Within r²SCAN, GaP (No. 216) (tensile axis ∥ [100], all other σij = 0) is found to have a σ_true at 1% tensile strain of 1.07 GPa, a σ_true at 2.5% tensile strain of 2.73 GPa, a σ_true at 5% tensile strain of 5.62 GPa, a σ_true at 7.5% tensile strain of 8.56 GPa, a σ_true at 10% tensile strain of 11.5 GPa and a σ_true at 12.5% tensile strain of 14.4 GPa.
Within GGA-PBEsol, Al2Pt (No. 225) (cubic fluorite phase, [100] tensile loading, zero lateral and shear stresses) (remark: past the first instability in r2SCAN) is found to have a σ_true at 10% tensile strain of 7.79 GPa, a σ_true at 12.5% tensile strain of 9.42 GPa, a σ_true at 15% tensile strain of 11.4 GPa, a σ_true at 17.5% tensile strain of 13.3 GPa, a σ_true at 20% tensile strain of 15.5 GPa and a σ_true at 22.5% tensile strain of 17.9 GPa.
Ge (No. 227) (tensile axis ∥ [110], all other σij = 0) was studied in GGA-PBEsol, where its σ_true at 1% tensile strain equals 1.17 GPa, its σ_true at 2.5% tensile strain equals 2.80 GPa, its σ_true at 5% tensile strain equals 5.20 GPa, its σ_true at 7.5% tensile strain equals 7.14 GPa, its σ_true at 10% tensile strain equals 8.62 GPa and its σ_true at 12.5% tensile strain equals 9.74 GPa.
Within r²SCAN, LiNbO3 (No. 161) (LiNbO3 prototype, [0001] tensile loading, all other stresses zero) is found to have a σ_true at 1% tensile strain of 1.99 GPa, a σ_true at 2.5% tensile strain of 5.01 GPa, a σ_true at 5% tensile strain of 9.84 GPa, a σ_true at 7.5% tensile strain of 14.3 GPa and a σ_true at 10% tensile strain of 18.2 GPa.
Within r²SCAN, Au (No. 225) (tensile axis ∥ [100], all other σij = 0) is found to have a σ_true at 1% tensile strain of 0.30 GPa, a σ_true at 2.5% tensile strain of 0.85 GPa, a σ_true at 5% tensile strain of 2.09 GPa and a σ_true at 7.5% tensile strain of 3.53 GPa.
Within r²SCAN, Ti (No. 194) (tensile axis ∥ [10-10], all other σij = 0) (remark: in r2SCAN the structure is unstable, or nearly so, even before it's strained; run without spin, though a magnetic state lies lower at the highest stress; sensitive to the electronic smearing) is found to have a σ_true at 1% tensile strain of 1.34 GPa, a σ_true at 2.5% tensile strain of 3.24 GPa, a σ_true at 5% tensile strain of 5.93 GPa, a σ_true at 7.5% tensile strain of 8.28 GPa, a σ_true at 10% tensile strain of 9.82 GPa and a σ_true at 12.5% tensile strain of 10.7 GPa.
Within GGA-PBEsol, RuSi (No. 221) (tensile axis ∥ [111], all other σij = 0) (remark: past the first instability in r2SCAN) is found to have a σ_true at 10% tensile strain of 16.8 GPa, a σ_true at 12.5% tensile strain of 19.0 GPa, a σ_true at 15% tensile strain of 20.3 GPa, a σ_true at 17.5% tensile strain of 21.1 GPa, a σ_true at 20% tensile strain of 21.6 GPa and a σ_true at 22.5% tensile strain of 21.8 GPa.
AlAs (No. 216) (tensile axis ∥ [111], all other σij = 0) was studied in r²SCAN, where its σ_true at 15% tensile strain equals 14.9 GPa, its σ_true at 17.5% tensile strain equals 15.1 GPa, its σ_true at 18.8% tensile strain equals 14.9 GPa and its σ_true at 20% tensile strain equals 14.5 GPa.
Within GGA-PBEsol, AlN (No. 186) (wurtzite, uniaxial strain perpendicular to the (10-10) plane, in-plane lattice parameters fixed) is found to have a σ_true at 18% tensile strain of 44.6 GPa and a σ_true at 21% tensile strain of 43.6 GPa.
Within r²SCAN, an ordered alloy formed by replacing 1 out of every 16 C atoms with Sn in C (No. 227) (cell formula C15Sn, SG F-43m, charge 0, tensile axis [111], other σij = 0) is found to have a σ_true at 1% tensile strain of 5.42 GPa, a σ_true at 2.5% tensile strain of 11.8 GPa, a σ_true at 3.8% tensile strain of 15.1 GPa, a σ_true at 4.4% tensile strain of 16.0 GPa, a σ_true at 5% tensile strain of 16.4 GPa and a σ_true at 5.6% tensile strain of 16.4 GPa.
InP (No. 216) (uniaxial tension along [100] superimposed on a constant hydrostatic pressure of 8 GPa, other stress components relaxed, stress and strain relative to the hydrostatic state) was studied in GGA-PBEsol (remark: past the first instability in r2SCAN), where its σ_true at 32.5% tensile strain equals 18.7 GPa.
Ir (No. 225) (tensile axis ∥ [221], all other σij = 0) was studied in RPBE, where its σ_true at 1% tensile strain equals 5.45 GPa, its σ_true at 2.5% tensile strain equals 12.7 GPa and its σ_true at 5% tensile strain equals 22.3 GPa.
Within r²SCAN, AsGa (No. 216) (uniaxial tension along [100] superimposed on a constant hydrostatic pressure of 4 GPa, other stress components relaxed, stress and strain relative to the hydrostatic state) is found to have a σ_true at 15% tensile strain of 15.3 GPa, a σ_true at 17.5% tensile strain of 17.7 GPa, a σ_true at 20% tensile strain of 19.8 GPa, a σ_true at 22.5% tensile strain of 21.4 GPa, a σ_true at 25% tensile strain of 22.6 GPa and a σ_true at 27.5% tensile strain of 23.5 GPa.
Within r²SCAN, Cu (Fm-3m) (under a constant hydrostatic tension of 2 GPa, in tension along [111], other stresses relaxed, stress and strain counted from the hydrostatic state) (remark: past the first instability in r2SCAN) is found to have a σ_true at 22.5% tensile strain of 22.2 GPa, a σ_true at 25% tensile strain of 21.8 GPa and a σ_true at 27.5% tensile strain of 21.3 GPa.
Within RPBE, HfO2 (P21/c) (baddeleyite structure, axes a < b < c, β = 100°, in uniaxial strain normal to (001), lateral lattice held) is found to have a σ_true at 1.2% tensile strain of 3.35 GPa, a σ_true at 3% tensile strain of 7.74 GPa, a σ_true at 4.5% tensile strain of 10.3 GPa, a σ_true at 5.2% tensile strain of 11.1 GPa, a σ_true at 5.6% tensile strain of 11.3 GPa and a σ_true at 6% tensile strain of 11.1 GPa.
Within GGA-PBEsol, Ta (No. 229) (tensile axis ∥ [111], all other σij = 0) is found to have a σ_true at 1% tensile strain of 2.07 GPa, a σ_true at 2.5% tensile strain of 4.95 GPa, a σ_true at 5% tensile strain of 8.99 GPa, a σ_true at 7.5% tensile strain of 11.4 GPa, a σ_true at 8.1% tensile strain of 11.5 GPa and a σ_true at 8.8% tensile strain of 11.6 GPa.